First-principles data

[DFT (r2SCAN)] triclinic Ge2Si (P-1, triclinic), neutral vacancy on the Ge sublattice (site 2 of 4), supercell of 24 atoms: mean outward shift of the defect site's first shell of neighbours = -0.120 Å, largest shift of a host atom = 0.281 Å